ZrCu2Au (Fm-3m) | MACE-MPA-0 (machine-learned potential) | incompressibility 137 GPa
NbMo3S8 (#25), +2.4% biaxial strain in the (010) plane, other dimensions held | PBE+D3(BJ) | DOS within ~0.4 eV of EF 0.234 states/eV per atom | E(ε) − E(0) 15.48 meV atom⁻¹ | mean biaxial stress (tension positive) 5.922 GPa
SbB3N4 (#12) | LDA | DOS within ~0.4 eV of EF 0.111 states/eV per atom
NbTiSi4 (#38) | PET-OMat-S (machine-learned potential) | arithmetic mean of the Voigt and Reuss shear moduli 88.38 GPa | Young's modulus E in the Hill approximation 220.0 GPa
TaNb2C3 (#65) | PBEsol | DOS within ~0.4 eV of EF 0.333 states/eV per atom
CdMgSSe (P3m1) | MACE-MPA-0 (machine-learned potential) | incompressibility 46 GPa
CdZn2S3 (P3m1), +1.5% uniaxial strain along [11-20] | CHGNet 0.3.0 (machine-learned potential) | E(ε) − E(0) 0.673 meV atom⁻¹ | longitudinal stress in uniaxial tension (+) or compression (−) 0.686 GPa
ordered In0.5Ga0.5Sb0.25As0.75 (#160) | PBE | cell volume per atom 28.4 A^3/atom